Task: estimate the r²SCAN result for YSb2Te in Cmcm.
Answer: hyperbolic bandwidth 0.16 eV, C* 3, lightness in CIE L*a*b* colour space 79, CIE a* -1, CIE b* 2 and minimum plasma energy over polarizations 1.26 eV

Q: What does r²SCAN+rVV10 give for KPt2Sn2 in P4/nmm?
A: The hyperbolic bandwidth is 0.00 eV, the C* is 7, the lightness in CIE L*a*b* colour space is 84, the CIE a* is -3, the CIE b* is 6 and the minimum plasma energy over polarizations is 2.84 eV.

Task: estimate the r²SCAN result for IrOsP in F4̄3m.
Answer: hyperbolic bandwidth 0.00 eV, C* 30, lightness in CIE L*a*b* colour space 82, CIE a* 14, CIE b* 27 and minimum plasma energy over polarizations 8.62 eV

Task: estimate the r²SCAN result for SnIn₆Sc₂C in R3̄m.
Answer: hyperbolic bandwidth 0.00 eV, C* 1, lightness in CIE L*a*b* colour space 94, CIE a* 0.00, CIE b* 0.00 and minimum plasma energy over polarizations 2.63 eV